DFT results

When interstitial Cu in cubic BAs (space group F-43m) (with the pure elements as reservoirs) is calculated with r2SCAN with HSE06 band edges (remark: a lower state may be missing; not checked against measurements), the midgap formation energy is 3.60 eV and the favoured charge state with the Fermi energy at the middle of the band gap is 1 e. When W on Sn's site in α-SnO (space group P4/nmm) (with the pure elements as reservoirs) is calculated with hybrid DFT (HSE06) (remark: an unsure finite-size correction; a hybrid suits this metal reservoir poorly; not checked against measurements), the midgap formation energy is 2.27 eV, the favoured charge state with the Fermi energy at the middle of the band gap is 2 e and the formation energy (charge +2, Fermi level at VBM) is 1.93 eV. When Cd at the Ta position in B-tantala (space group C2/c, #15) (μi = μi(pure element) for every species) is calculated with r2SCAN with HSE06 band edges (remark: not checked against measurements), the midgap formation energy is 8.78 eV and the favoured charge state with the Fermi energy at the middle of the band gap is -3 e. We ran hybrid DFT (HSE06) on P in an interstitial position in ordered In0.75Al0.25As (space group P-43m, #215) (ordered alloy, elemental reference states for all atomic chemical potentials) (remark: a lower state may be missing; not checked against measurements) and found that its midgap formation energy is 2.54 eV, its favoured charge state with the Fermi energy at the middle of the band gap is 1 e, its formation energy (charge +1, Fermi level at VBM) is 2.02 eV and its formation energy (charge 0, Fermi level at VBM) is 2.86 eV.